Computed values

We ran PBE+D3(BJ) on β-Sn3N4 and found that its average volume per atom is 17.2 A^3/atom.